1. copper beryllium gallium telluride CuBe2GaTe4 in I-42m: r2SCAN+rVV10 net magnetization 0.00 μB per atom
2. Sr3AsN in Pnma: r2SCAN net magnetization 0.00 μB per atom
3. BaLaMgWO5N in P1: r2SCAN net magnetization 0.00 μB per atom
4. scandium vanadium oxide ScV5O14 in P4/n: r2SCAN+U net magnetization 0.00 μB per atom
5. Tl4GeS3 in P21/m: vdW-DF3-opt2 net magnetization 0.00 μB per atom
6. potassium vanadium oxide K3VO4 in P213: r2SCAN+U net magnetization 0.00 μB per atom
7. Ag23PbZnO4(PO4)7 in P1: r2SCANh net magnetization 0.00 μB per atom
8. Al5O3N3 in P31m: r2SCAN net magnetization 0.00 μB per atom
9. NaThIr3Si3 in P4/nmm: r2SCAN+rVV10 net magnetization 0.00 μB per atom
10. strontium calcium fluoride SrCa2F6 in P-3m1: r2SCAN net magnetization 0.00 μB per atom
11. strontium calcium zirconium oxide SrCaZr2O6 in R-3: r2SCAN net magnetization 0.00 μB per atom
12. tin selenide SnSe2 in P63mc: r2SCAN+rVV10 net magnetization 0.00 μB per atom
13. SrAl2O4 in P21: r2SCANh net magnetization 0.00 μB per atom
14. vanadium rhenium carbide V3ReC3 in I-43m: r2SCAN net magnetization 0.00 μB per atom
15. cesium ruthenium oxide CsRu2O6 in Fd-3m: r2SCAN net magnetization 0.00 μB per atom
16. Ag11Mo(PO4)4 in I-4: r2SCAN (remark: the magnetic order is undecided) net magnetization 0.12 μB per atom